Simulation summary

## IrRu$_8$ [I4/mmm, #139]
DFT-PBEsol results
remark: without LO-TO splitting
highest zone-center phonon frequency: 242 cm-1

## Al5InP2As4 [P3m1], +2% uniaxial strain along [1-100], other dimensions held
PET-OMAD-S (machine-learned potential) results
energy relative to the unstrained cell: 3.433 meV/atom
uniaxial stress, positive in tension: 2.377 GPa

## Mo$_2$TiS$_2$Se$_4$ [P-3m1, #164]
r²SCAN+rVV10 results
formation energy: -0.86 eV/atom

## Pb$_4$MgSeTe$_4$ [I4/mmm, #139]
DFT (LDA) results
mean electron effective mass: 0.16 m_e

## PuSi$_3$ [Pm-3m, #221]
HISS results
remark: not the ground state
net magnetic moment: 1.20 μB/atom

## CsMg$_2$Ca$_2$As$_3$ [Pmmm, #47]
PET-MAD-S 1.6 (machine-learned potential) results
lowest optical phonon at the zone centre (negative if imaginary): 23.65 cm⁻¹

## In$_3$AlN$_3$As [Pm, #6], biaxially strained by +1.2% in the (100) plane
DFT (LDA) results
energy relative to the unstrained cell: 3.396 meV/atom
mean in-plane stress, positive in tension: 2.686 GPa

## Al2PAs [P4/mmm]
PET-MAD-S 1.6 (machine-learned potential) results
shear modulus (Hill average): 59.36 GPa
Young's modulus (Hill average): 147.4 GPa
elastic constant C11: 171.5 GPa
elastic constant C12: 63.25 GPa
elastic constant C13: 49.33 GPa
elastic constant C33: 189.0 GPa

## SnGe$_4$Si$_7$ [P3m1, #156], biaxially strained by +1.5% in the (0001) plane
PET-OMat-S (machine-learned potential) results
volume: 23.1 Å³/atom

## SrCaMgGa$_7$ [P-4m2, #115]
PET-OMat-S (machine-learned potential) results
volume: 21.7 Å³/atom

## LiCuZnHfS$_4$ [P222, #16], +1% strain applied along the [010] axis
DFT-PBEsol results
volume: 20.0 Å³/atom

## La7YO12 [Pm], +1.6% biaxial strain in the (001) plane, other dimensions held
DFT (r2SCAN) results
energy relative to the unstrained cell: 5.654 meV/atom
mean in-plane stress, positive in tension: 3.767 GPa

## SnPt4S10 [C2/m], at 1.5 GPa
r²SCAN+D3(BJ) results
longest distance from S to its first shell of neighbours: 2.545 Å
change in volume: -4.648 %

## Fe$_3$Ni$_2$ [P-3m1, #164]
MACE-MPA-0 (machine-learned potential) results
volume: 13.2 Å³/atom

## TiAg5 [Cmmm]
hybrid DFT (HSE06) results
density of states within about 0.2 eV of the Fermi level: 0.306 states/eV per atom
spin polarisation near the Fermi level: -8.99 %
largest spin moment on one atom: 1.505 μB

## Ta2Sn2S7Se [P3m1]
r²SCAN+rVV10 results
theoretical band gap: 0.00 eV